Task: estimate the rev-vdW-DF2 result for the band of the O-C stretch of CH3 bonded to O (mixed with the Hf-O stretch of O bonded to C and Hf; the higher in wavenumber of 2 such; one mode per cell) at the reacting site after the step O-Hf(OMe)3* + H2O → O-Hf(OH)(OMe)2* + MeOH (earlier: Hf(OMe)4 monomer binds at O-H and loses OMe as MeOH) on α-cristobalite SiO2(101) slab bearing 4.9 single silanols (≡Si-OH) per square nanometer of surface (cell covering 1.6 square nanometres) (remark: the product may have lower forms).
Answer: mean length of the bonds involved in the stretch 1.404 angstrom

Q: What does rev-vdW-DF2 give for the band of the C-H stretch of CH2 bonded to Al and C (the lower in wavenumber of 2 such; one mode per cell) at the reacting site after the step O-H* + AlEt3 → O-AlEt2* + C2H6 on hydroxylated monoclinic HfO2(-111) with terminal and bridging OH densities of 2.3 and 2.3 nm⁻² respectively (cell covering 1.3 square nanometres) (remark: the product may have lower forms)?
A: The mean length of the bonds involved in the stretch is 1.116 angstrom.